| crystal | symmetry | theory | 5p orbital population per Te atom (occupied states) | tellurium 5p band centre (filled states only, Fermi level at zero) [eV] |
|---|---|---|---|---|
| monoclinic CuNaScTe3 | P2_1/m | r²SCAN+rVV10 | 4.7 | -2.17 |